Computed values

Compound; Symmetry; System; expt.; Functional; Remark; Result
NaBTiO4 (100) surface; I-4; 4.9 Å thick film; -; DFT (r2SCAN); -; specific surface energy 0.55 J/m^2
CrTiZrN3 (110) surface; I4mm; 8.7 Å thick film; -; PBEsol+DMFT; -; "largest paramagnetic-state d-shell local moment at long times 3.768 Bohr magnetons; largest instantaneous d-shell moment m_inst 3.894 Bohr magnetons"
La2CoPdC; P4/mmm; -; -; hybrid DFT (HSE06); -; "elastic constant C33 309.0 GPa; elastic constant C44 13.38 GPa; Poisson's ratio from the Hill-averaged bulk and shear moduli 0.335"
V2Se3SN6Cl4; P1; -; -; DFT (r2SCAN); doubtful: it includes the strain energy of another functional's geometry; heat of formation -0.25 eV/atom
V3Mo5N8; P-3m1; As at the N position (As_N) (next to 3 Mo and 3 V), substitution level 1/16; -; DFT (r2SCAN); -; "a-axis lattice constant 5.738 Å; unit cell dimension c 5.558 Å; doped-site bond distance d_avg, averaged over the 6 nearest neighbours 2.379 Å; volume change per atom 4.702 %"
FeRh2Pt; I-4m2; -; -; SevenNet-0 (machine-learned potential); -; lowest optical phonon frequency at Γ (imaginary shown as negative) 110.5 cm⁻¹
LuBiO4; P2/c; (001) surface, 8.1 Å film; -; DFT (PBEsol); -; valence band maximum below the vacuum level 7.35 eV
TiPd12Sn3; P4/mmm; Sb at the Sn position (SbSn) (site 2 of 2), substitution level 1/6; -; vdW-DF-cx; doubtful: it includes the strain energy of another functional's geometry; substitution energy E_sub 0.64 eV
AuI; C2/m; neutral Au vacancy (site 1 of 2), 32-atom cell; -; HSE06+D3(BJ); -; "theoretical largest energy gap near the Fermi level 2.102 eV; theoretical E_gap (HOMO-LUMO) 0.000 eV"
fergusonite YNbO4; C2/c; Sn at the Nb position (SnNb), substitution level 1/4; -; hybrid DFT (HSE06); -; substitution energy E_sub 7.38 eV
PdNiIn4; Fmmm; -; -; MS-B86bl; -; DOS near EF (about ±0.4 eV) 0.450 states/eV per atom
YAlCO (11-20) surface; P63mc; 8.6 Å thick film; -; DFT (r2SCAN); -; specific surface energy 1.79 J/m^2
Pt3Cu2In (010) surface; Cmmm; 18.1 Å thick film; -; rev-vdW-DF2; -; DOS near EF (about ±0.2 eV) 0.388 states/eV per atom
AuCu2Sn; Amm2; -; -; MACE-MPA-0 (machine-learned potential); -; "Hill shear modulus 11.05 GPa; VRH-averaged elastic modulus E 31.82 GPa; Poisson's ratio from the Hill-averaged bulk and shear moduli 0.440"
Ga2NP; Cm; Si at the Ga position (SiGa) (site 1 of 6), substitution level 1/12; -; DFT (r2SCAN); -; "a-axis lattice constant 18.06 Å; b-axis lattice constant 3.552 Å; unit cell dimension c 5.740 Å; doped-site bond distance d_avg, averaged over the 3 nearest neighbours 1.802 Å; volume change per atom -0.347 %"
Nb8Ni (100) surface; I4/mmm; 9.6 Å thick film; -; HISS; -; work function 3.59 eV
MgLa2NbO6; R-3; -; -; SG4; -; DOS near EF (about ±0.2 eV) 0.494 states/eV per atom
WMoRu4Ir2; Amm2; neutral Mo-on-Ir antisite, 32-atom cell, from the pure elements; -; PET-OMat-S (machine-learned potential); -; formation energy E_f 1.11 eV
SnS2; R-3m; vanadium at the Sn position (site 2 of 2), substitution level 1/12; -; r²SCAN+D3(BJ); doubtful; "total spin moment ms of the cell 1 Bohr magnetons; max. atomic spin moment ms 1.103 Bohr magnetons"
Ti3Pb; Cmcm; -; -; DFT (PBEsol); -; DOS near EF (about ±0.4 eV) 1.232 states/eV per atom
Hf5TaFe4 (101) surface; P4/mmm; 9.2 Å thick film; -; DFT (r2SCAN); -; DOS near EF (about ±0.2 eV) 0.607 states/eV per atom
Ni5Cu6 (001) surface; C2/m; 10.7 Å thick film; -; DFT (r2SCAN); -; "mean nearest-neighbour (NN) spacing 2.430 Å; height difference between the highest and lowest nuclei in the film 10.08 Å; closest atom–atom distance 2.396 Å"
Ni3Cu (010) surface; C2/m; 4.9 Å thick film; -; HISS; doubtful: the run may have ended in a false, metastable or unconverged electronic or spin state; "DOS near EF (about ±0.2 eV) 0.240 states/eV per atom; spin polarization ratio near the Fermi energy 4.56 %; max. atomic spin moment ms 0.981 Bohr magnetons"
Pt5PdCu6; P2/m; (001) surface, 19.5 Å film; -; DFT (LDA); -; DOS near EF (about ±0.2 eV) 0.975 states/eV per atom
CrAu5; Cmmm; Co at the Cr position (CoCr), substitution level 1/4; -; PBEsol+DMFT; -; "largest paramagnetic-state d-shell local moment at long times 4.472 Bohr magnetons; largest instantaneous d-shell moment m_inst 4.535 Bohr magnetons"
RhPdCu6; P4/mmm; neutral Cu vacancy (VCu) (next to 8 Cu and 4 Pd), pure-element reservoirs, 32-atom supercell; -; r²SCAN+SOC; doubtful: it includes the strain energy of another functional's geometry; formation energy E_f 1.16 eV
ScAsS (100) surface; P4/nmm; 9.1 Å thick film; -; DFT (r2SCAN); -; specific surface energy 0.96 J/m^2
CsGdSe2; R-3m; -; -; HISS; -; max. atomic spin moment ms 7.035 Bohr magnetons
BaTiO3; Amm2; S at the O position (SO) (next to 2 Ti), substitution level 1/24; undoped BaTiO3 (tetragonal, P4mm): band gap 3.3 eV; mTASK; -; "theoretical largest energy gap near the Fermi level 3.197 eV; theoretical E_gap (HOMO-LUMO) 3.197 eV"
YScIrZn (110) surface; F-43m; 7.1 Å thick film; -; PET-OMAD-S (machine-learned potential); -; specific surface energy 1.23 J/m^2
LaMo2Si2C; P4/mmm; -; -; PBEsol+DMFT; -; "largest paramagnetic-state d-shell local moment at long times 0.134 Bohr magnetons; largest instantaneous d-shell moment m_inst 1.729 Bohr magnetons"
VAu3; P4/nmm; -; -; DFT (r2SCAN); -; DOS near EF (about ±0.2 eV) 0.660 states/eV per atom